First-principles data

Calculations on the Mg-Nb-Pt compound MgNbPt2 in P4/mmm with PBEsol yield a heat of formation of -0.76 eV per atom.
Calculations on FePtPdNi in I-4m2 with PBEsol yield a heat of formation of -0.12 eV per atom.
With LDA, we obtain for YRhAl4Ge2 (yttrium rhodium aluminum germanide) in R-3m (remark: doubtful: it includes the strain energy of another functional's geometry) a heat of formation of -0.62 eV per atom.
With PBEsol, we obtain for Ag2CdSnS2Se2 in Fmm2 a heat of formation of -0.32 eV per atom.
Calculations on an isolated sheet of SnSSe in C2/m (layer number N = 1) with rVV10 yield a heat of formation of -0.30 eV per atom.
Calculations on Zn6Se5Te in P31m with LDA (remark: doubtful: it includes the strain energy of another functional's geometry) yield a heat of formation of -0.59 eV per atom.
With PBEsol, we obtain for AuInSn in F-43m a heat of formation of -0.21 eV per atom.
Calculations on the Ta-W-Mo compound TaW2Mo5 in P4_2/mmc with rev-vdW-DF2 (remark: doubtful: it includes the strain energy of another functional's geometry) yield a heat of formation of -0.07 eV per atom.
Calculations on Ti2VMoC4 (titanium vanadium molybdenum carbide) in R3m with r2SCAN yield a heat of formation of -0.67 eV per atom.
With SevenNet-l3i5 (machine-learned potential), we obtain for the Nb-Mo-Al compound NbMo3Al4 in I4mm a heat of formation of -0.23 eV per atom.
With PBEsol, we obtain for SrZn3 in R-3m a heat of formation of -0.19 eV per atom.
Calculations on Sr4SiGe3F4 in Pm with PBEsol yield a heat of formation of -2.18 eV per atom.
With HSE06, we obtain for CdHg2Zn2Te5 in I-4m2 a heat of formation of -0.47 eV per atom.
With r2SCAN, we obtain for β-Mn-type Al2Mo3C (remark: doubtful: it includes the strain energy of another functional's geometry) a heat of formation of -0.22 eV per atom.
Calculations on Lu8C3N in R-3m with PET-MAD-S 1.6 (machine-learned potential) yield a heat of formation of -0.68 eV per atom.
With optB88-vdW, we obtain for Nb5SeO in Cmmm (remark: doubtful: it includes the strain energy of another functional's geometry) a heat of formation of -0.72 eV per atom.